compound, space group, system, method, remark, surface energy [J/m²], experiment
Nb4W5, I4/mmm, "(100) surface, 19.2 Å film", HSE, doubtful: it includes the strain energy of another functional's geometry, 3.86, -
Bi (0001), P63/mmc, film thickness 10.4 Å, PBEsol+D3(BJ), doubtful: it includes the strain energy of another functional's geometry, 0.43, Bi (phase not stated): mean surface energy 0.55 J/m² (523 K)